## alpha-quartz SiO2 (P3221), Cd on Si's site, net spin 1 μB at charge -1 and 0 μB at charge -2
DD-r²SCAN results
remark: the carrier changes its orbital on the way; such barriers missed their lab check, and real ones can be far lower
non-radiative electron-capture barrier by Marcus theory, starting from charge state -1: 2.25 eV
activation barrier for capture of a hole at charge -2, Marcus model: 1.69 eV